Calculated properties

- adsorbed HCHO on Al/Ir-terminated IrAl(110): detailed balance with unit sticking on rev-vdW-DF2 (remark: this method missed its lab check on binding energies) log10(k_des/s⁻¹) at 200 °C 4.0, log10(k_des/s⁻¹) at 300 °C 6.4, log10(k_des/s⁻¹) at 400 °C 8.0